DFT results

| formula | system | theory | remark | result |
|---|---|---|---|---|
| a-InGaO (In:Ga = 1:5) | Ga atom (bonded to 4 O at 1.80 to 1.88 Å) (the higher in coupling of 2 such), pristine structure from quench run 3 | LAK on r²SCAN geometries | such values missed their lab check; a learned potential made the glass | ⁷¹Ga quadrupolar coupling constant C_Q 17.6 MHz |
| a-GaZnO (Ga:Zn = 5:1) | Ga atom (bonded to 4 O and 1 H; to 5 O without the defect; 2.13 Å from the defect) at an O vacancy holding two H (charge 0; as two H on metals; the missing O was bonded to 3 Ga; nearest metals Ga at 1.8 Å, Ga at 2.1 Å, Ga at 2.2 Å, Ga at 3.1 Å and Zn at 3.4 Å) | r²SCAN | such values missed their lab check; a learned potential made the glass | ⁷¹Ga quadrupolar coupling constant C_Q 30.5 MHz; EFG asymmetry parameter η 0.65 |
| a-In–Ga–Zn–O with cation ratio In:Ga:Zn = 1:4:1 | Ga atom (bonded to 4 O; to 5 O without the defect; 3.75 Å from the defect) at an O vacancy holding one H (charge -1; as H on metal; the missing O was bonded to 2 Ga and 1 Zn; nearest metals Ga at 1.3 Å, Ga at 1.7 Å, Zn at 2.1 Å, Ga at 3.0 Å and Ga at 3.5 Å) | HSE06 on r²SCAN geometries | such values missed their lab check; a learned potential made the glass; metals trap two of the electrons, and in HSE06 such forms are almost never as stable as charge +1 | ⁷¹Ga quadrupolar coupling constant C_Q 20.8 MHz |
| a-Ga2O3 | Ga atom (bonded to 5 O at 1.86 to 1.97 Å), pristine structure from quench run 8 | r²SCAN with semicore states | such values missed their lab check; a learned potential made the glass | ⁷¹Ga quadrupolar coupling constant C_Q -19.7 MHz |